- NaBeP (space group P4/nmm): HSE06 lowest optical phonon at the zone centre (negative if imaginary) 154.6 cm⁻¹
- CdI2-type HfS2, at 1 gigapascals: r2SCAN+rVV10 volume 21.6 Å³/atom
- tetragonal GaFrO2 (space group I-42d), -3.6% equibiaxial strain in (001): HSE06+BSE refractive index at 589 nm with excitons 2.007
- trigonal InZn3LaBa (space group P3m1): HSE12 volume 27.9 Å³/atom